Computed values

We ran DFT (r2SCAN) on Ag2Au2Zn7 (C2/m, monoclinic) and found that its interband ε2 (3 eV) is 9.5 and its interband ε2 (5 eV) is 3.3.
We ran r2SCAN+rVV10 on LaTh3Bi4 (Cmmm, orthorhombic) and found that its interband ε2 (3 eV) is 15 and its interband ε2 (5 eV) is 12.
We ran DFT (r2SCAN) on ordered Ta2Ga0.5Al0.5B (P-6m2, hexagonal) and found that its interband ε2 (3 eV) is 14 and its interband ε2 (5 eV) is 11.
When Cs3Pb2Cl9 (P-3m1, trigonal) is calculated with r2SCAN+rVV10, the interband ε2 (3 eV) is 0.60 and the interband ε2 (5 eV) is 0.73.
We ran DFT (r2SCAN) on Sc3Mg3Pt2 (P-62m, hexagonal) and found that its interband ε2 (0.5 eV) is 89, its interband ε2 (0.75 eV) is 69, its interband ε2 (1 eV) is 37, its interband ε2 (1.25 eV) is 28, its interband ε2 (1.5 eV) is 25 and its interband ε2 (2 eV) is 15.
When rock-salt HgTe (Fm-3m) is calculated with r2SCAN+rVV10, the interband ε2 (3 eV) is 13 and the interband ε2 (5 eV) is 4.3.
When Sr2Ir3AgGe4 (P-4m2) is calculated with DFT (r2SCAN), the interband ε2 (0.5 eV) is 89, the interband ε2 (0.75 eV) is 61, the interband ε2 (1 eV) is 40, the interband ε2 (1.25 eV) is 31, the interband ε2 (1.5 eV) is 22 and the interband ε2 (2 eV) is 10.
When HfNbB3 (Cmcm, orthorhombic) is calculated with DFT (r2SCAN), the interband ε2 (0.5 eV) is 52, the interband ε2 (0.75 eV) is 41, the interband ε2 (1 eV) is 32, the interband ε2 (1.25 eV) is 28, the interband ε2 (1.5 eV) is 25 and the interband ε2 (2 eV) is 21.